First-principles data

H_i point defect near the interface of a-HfO2 on a-In2O3, d = 0.6 Å from interface 1 into a-In2O3, bonding: 1 O (q = +1), 2 Hf + 1 In (q = -1) by HSE (remark: one site in one model; this method missed its lab check) → isotropic hyperfine coupling constant A_iso of the 1H nucleus with the most spin density, charge state 0 902.0 MHz
H_i point defect near the interface of a-Al2O3 on a-SiO2, z = 3.6 Å into a-SiO2 (z = 0 at interface 1), nearest bonded atoms 1 O at q = +1 and 1 Si at q = -1 by HSE (remark: one site in one model; this method missed its lab check) → isotropic hyperfine coupling constant A_iso of the 1H nucleus with the most spin density, charge state 0 1457.6 MHz
interstitial H near the interface of Al2O3 on Al0.25Ga0.75N(0001), 5.0 Å into the Al0.25Ga0.75N from interface 2, the N face, (000-1), of Al0.25Ga0.75N against Al2O3, bonded to 1 N at charge +1, bonded to 2 Al + 1 Ga at charge -1 by HSE (remark: one site in one model; this method missed its lab check) → isotropic hyperfine coupling constant A_iso of the 1H nucleus with the most spin density, charge state 0 1156.3 MHz